Simulation summary

compound; symmetry; theory; result
Ga₂ZnTi₅; I4/mmm, No. 139; DFT (PBEsol); "elastic modulus C33 167.7 GPa; elastic modulus C44 92.68 GPa; Hill-averaged Poisson ratio 0.282; longitudinal sound speed in the polycrystalline material 5.884 km s⁻¹; polycrystalline shear wave velocity 3.241 km s⁻¹; elastic-constant Debye temperature TD 432.5 K"
Al₃NiSc₃Si₂; P6̄2m, No. 189; DFT (PBEsol); "elastic modulus C33 204.9 GPa; elastic modulus C44 109.9 GPa; Hill-averaged Poisson ratio 0.203; longitudinal sound speed in the polycrystalline material 7.740 km s⁻¹; polycrystalline shear wave velocity 4.725 km s⁻¹; elastic-constant Debye temperature TD 614.6 K"
Sn₅AuP₄; I4/mmm, No. 139; DFT (PBEsol); "elastic modulus C33 176.0 GPa; elastic modulus C44 19.69 GPa; Hill-averaged Poisson ratio 0.313; longitudinal sound speed in the polycrystalline material 4.270 km s⁻¹; polycrystalline shear wave velocity 2.227 km s⁻¹; elastic-constant Debye temperature TD 267.6 K"
AlInSrGe₂; P3m1, No. 156; DFT (PBEsol); "elastic modulus C33 82.83 GPa; elastic modulus C44 25.17 GPa; Hill-averaged Poisson ratio 0.261; longitudinal sound speed in the polycrystalline material 4.251 km s⁻¹; polycrystalline shear wave velocity 2.418 km s⁻¹; elastic-constant Debye temperature TD 275.9 K"
Sn₂AuNi₂; P3m1, No. 156; DFT (PBEsol); "elastic modulus C33 237.6 GPa; elastic modulus C44 39.31 GPa; Hill-averaged Poisson ratio 0.357; longitudinal sound speed in the polycrystalline material 4.175 km s⁻¹; polycrystalline shear wave velocity 1.970 km s⁻¹; elastic-constant Debye temperature TD 258.4 K"
Hf4SbAsP2; P-6m2; DFT (PBEsol); "elastic modulus C33 234.2 GPa; elastic modulus C44 132.9 GPa; Hill-averaged Poisson ratio 0.257; longitudinal sound speed in the polycrystalline material 4.831 km s⁻¹; polycrystalline shear wave velocity 2.761 km s⁻¹; elastic-constant Debye temperature TD 341.6 K"
Pd₈Ta; I4/mmm, No. 139; DFT (PBEsol); "elastic modulus C33 273.6 GPa; elastic modulus C44 110.1 GPa; Hill-averaged Poisson ratio 0.342; longitudinal sound speed in the polycrystalline material 4.950 km s⁻¹; polycrystalline shear wave velocity 2.427 km s⁻¹; elastic-constant Debye temperature TD 331.2 K"
TaNbN2; P-62m; DFT (PBEsol); "elastic modulus C33 836.6 GPa; elastic modulus C44 245.1 GPa; Hill-averaged Poisson ratio 0.218; longitudinal sound speed in the polycrystalline material 7.580 km s⁻¹; polycrystalline shear wave velocity 4.554 km s⁻¹; elastic-constant Debye temperature TD 681.7 K"
Pd₂Mg₄Ca; P4₂/mnm, No. 136; DFT (PBEsol); "elastic modulus C33 80.58 GPa; elastic modulus C44 25.91 GPa; Hill-averaged Poisson ratio 0.352; longitudinal sound speed in the polycrystalline material 4.466 km s⁻¹; polycrystalline shear wave velocity 2.133 km s⁻¹; elastic-constant Debye temperature TD 260.0 K"
Zr₂HfAl₄C₆; R3̄m, No. 166; DFT (PBEsol); "elastic modulus C33 390.5 GPa; elastic modulus C44 133.0 GPa; Hill-averaged Poisson ratio 0.222; longitudinal sound speed in the polycrystalline material 8.134 km s⁻¹; polycrystalline shear wave velocity 4.863 km s⁻¹; elastic-constant Debye temperature TD 701.2 K"
Nb₂TiN₃; P6̄m2, No. 187; DFT (PBEsol); "elastic modulus C33 800.0 GPa; elastic modulus C44 168.7 GPa; Hill-averaged Poisson ratio 0.237; longitudinal sound speed in the polycrystalline material 8.859 km s⁻¹; polycrystalline shear wave velocity 5.203 km s⁻¹; elastic-constant Debye temperature TD 789.6 K"
AlTi₆As₂; P6̄2m, No. 189; HSE06 hybrid DFT; "elastic modulus C33 173.6 GPa; elastic modulus C44 92.48 GPa; Hill-averaged Poisson ratio 0.263"
Al₅In₂P₃Sb₄; R3m, No. 160; DFT (PBEsol); "elastic modulus C33 115.9 GPa; elastic modulus C44 25.39 GPa; Hill-averaged Poisson ratio 0.289; Vickers hardness predicted by an empirical model 4.348 GPa"
InSiS₃; P3̄1m, No. 162; rev-vdW-DF2; "elastic modulus C33 34.20 GPa; elastic modulus C44 7.42 GPa; Hill-averaged Poisson ratio 0.264"
SnGe₃C₂; P3m1, No. 156; DFT (PBEsol); "elastic modulus C33 233.5 GPa; elastic modulus C44 52.09 GPa; Hill-averaged Poisson ratio 0.262; Vickers hardness predicted by an empirical model 8.494 GPa; longitudinal sound speed in the polycrystalline material 5.426 km s⁻¹; polycrystalline shear wave velocity 3.081 km s⁻¹"
WLi₂NaO₃F₃; R3, No. 146; DFT (PBEsol); "elastic modulus C33 96.83 GPa; elastic modulus C44 27.35 GPa; highest zone-center phonon frequency of the computed cell 921.6 cm-1; mixing enthalpy with respect to R3 Na₃WO₃F₃ and R3 Li₃WO₃F₃ -0.823 meV per atom; Hill-averaged Poisson ratio 0.260; longitudinal sound speed in the polycrystalline material 4.482 km s⁻¹"